DFT results

formula, symmetry, case, functional, remark, result
Al2O3 on As-terminated In0.5Ga0.5As(001), -, "As atom (bonded to 1 As at 2.52 Å, 1 Ga at 2.53 Å and 1 In at 2.63 Å; 1.0 Å into the In0.5Ga0.5As from the interface) in a stack", HSE06 ΔSCF, atoms' shifts narrowly missed their lab check; one small model of the interface; the alloy is an ordered stand-in, As 3d XPS peak shift toward higher binding energy from the average position inside the In0.5Ga0.5As 0.29 eV
CuAu-I ordered InGaAs2, P-4m2, "Si on Ga's site next to interstitial H, In and Ga in alternate (001) planes (the real alloy is mostly random), charge 0, atom: As with 1 Si at 2.38 Å, 1 Ga at 2.49 Å and 2 In at 2.65 Å, 2.4 Å from the defect", PBEsol ΔSCF on r2SCAN geometries, such values missed their lab check; one k-point can split like atoms by about 0.3 eV, As 3d core-level shift relative to the perfect crystal 0.18 eV
gallium monoarsenide, -, "As(Ga)-O(As) pair, charge +1, atom: As with 3 As at 2.48 Å and 1 O at 3.11 Å, part of the defect", HSE06 ΔSCF on r2SCAN geometries, such values missed their lab check; one k-point can split like atoms by about 0.3 eV, As 3d core-level shift relative to the perfect crystal 1.29 eV